compound; space group; case; method; surface energy [J/m2]
(010) orthorhombic AuSn4Sb3 surface; Pmn2_1; 8.0 Å film; PET-MAD-S 1.6 (machine-learned potential); 0.37